Formula	Symmetry	System	Functional	Typical nearest-neighbor distance d(Cu–Cu) [angstrom]	Typical distance d(Cu–Ru) to the closest Ru atom [angstrom]	Typical distance d(Cu–Al) to the closest Al atom [angstrom]	Typical nearest-neighbor distance d(Ru–Ru) [angstrom]	Typical distance d(Ru–Al) to the closest Al atom [angstrom]	Typical nearest-neighbor distance d(Al–Al) [angstrom]
cubic ruthenium aluminide (RuAl)	Pm-3m	copper atoms randomly occupying ruthenium lattice sites, 11.8 per 100 lattice sites, or 24% of the Ru sites	PBEsol	3.07	2.87	2.57	2.97	2.52	2.88